Calculated properties

## Hf(H<sub>3</sub>SiO<sub>4</sub>)<sub>2</sub>(OH)<sub>3</sub>(H<sub>2</sub>O)⁻ (aq), octahedral, singlet, ligand bound by 2 O, protonated at O ×6; ligand, in any protonation state: silicate
B3LYP-D4/C-PCM with 12 explicit outer waters results
average Hf–O(ligand) bond length: 2.071 Å
⟨r(Hf–O<sub>OH</sub>)⟩: 2.100 Å
average Hf–O distance to the coordinated water molecules: 2.259 Å
number of solute–H···OH₂ hydrogen bonds to the outer waters: 5
hydrogen-bond number N<sub>HB</sub> (donor: outer waters, acceptor: solute): 8